Q: What does r2SCAN on r2SCAN+rVV10 geometries give for a surface Ru atom (bonded to 9 Ru, and to As of the adsorbate; 0.1 Å above the adsorbate-free surface's top heavy atom) beside intact adsorbed AsH3 on bare Ru(0001) (coverage 0.99 per nm²) (remark: at best metastable, as a reacted form is lower)?
A: The Bader charge of Ru (ground state) is -0.11 e and the Bader charge of Ru (with the core hole, counting its charge) is -0.38 e.